| compound | space group | method | in-plane hole effective mass [m_e] | valence-band density-of-states effective mass [m_e] | effective DOS Nv (T = 300 K) [cm⁻³] | valence-band separation Ev1 − Ev2 within the VBM spin channel [eV] | separation of the valence-band edges of the two spin channels [eV] |
|---|---|---|---|---|---|---|---|
| monoclinic PuO2(SeO3) | P21/m, #11 | r2SCAN+rVV10 | 4.2 | 3.9 | 1.9e+20 | 0.00 | 0.17 |
| monoclinic VHCl4 | C2/c, #15 | r2SCAN+U+rVV10 | 2.5 | 4.5 | 2.4e+20 | 0.00 | 0.98 |
| monoclinic manganese niobium chloride (MnNbCl6) | C2/c, #15 | r2SCAN+U+rVV10 | 11 | 6.3 | 4e+20 | 0.00 | 1.32 |
| monoclinic chromium vanadium iodide (Cr2VI6) | C2/m, #12 | r2SCAN+U+rVV10 | 0.93 | 1.3 | 3.8e+19 | 0.21 | 1.35 |
| CaMn5Br12 | C2/m | r2SCAN+U+rVV10 | 1.8 | 3.8 | 1.8e+20 | 0.00 | 0.07 |
| monoclinic Ti2Te2O5F5 | P21/m, #11 | r2SCAN+U+rVV10 | 5.7 | 6.0 | 3.7e+20 | 0.00 | 2.27 |
| CrPSe3 | P-1 | r2SCAN+rVV10 | 1.6 | 2.4 | 9.2e+19 | 0.17 | 0.27 |
| Mn5FeO12 | C2/m | r2SCAN+U+rVV10 | 3.2 | 3.7 | 1.8e+20 | 0.33 | 0.17 |
| C16H20Mo6N6NiO22 | P-1 | r2SCAN+rVV10 | 44 | 6.7 | 4.3e+20 | 0.09 | 0.06 |
| monoclinic thallium indium uranium chloride (TlIn2UCl8) | P2/m, #10 | r2SCAN+rVV10 | 5.4 | 7.5 | 5.1e+20 | 0.19 | 0.00 |
| U(C2O4)2·2H2O | C2/c | r2SCAN+rVV10 | 29 | 17 | 1.8e+21 | 0.00 | 1.73 |
| NaNpI4 | C2/m | r2SCAN+rVV10 | 1.9 | 3.0 | 1.3e+20 | 0.00 | 0.96 |
| monoclinic chromium neptunium chloride (CrNpCl6) | C2/m, #12 | r2SCAN+U+rVV10 | 0.46 | 1.8 | 6.2e+19 | 0.21 | 2.21 |
| monoclinic yttrium manganese chloride (YMnCl6) | C2, #5 | r2SCAN+U+rVV10 | 3.0 | 2.0 | 7.2e+19 | 0.82 | 0.89 |
| monoclinic Gd(SH)2Br | P21/m, #11 | r2SCAN+rVV10 | 0.91 | 1.2 | 3.3e+19 | 0.16 | 0.06 |